First-principles data

zirconium aluminum carbide Zr5Al3C (P6_3/mcm, No. 193)
functional: DFT (r2SCAN)
CIELAB lightness L*: 77
CIE a*: 0.00
b*: 0.00
C* (CIELAB color): 0.00

strontium yttrium chromium oxide Sr3YCrO6 (R-3c, No. 167)
functional: r2SCAN+U
avg. Bader charge (Sr): 1.58 e
avg. Bader charge (Y): 2.10 e
avg. Bader charge (Cr): 1.77 e
avg. Bader charge (O): -1.43 e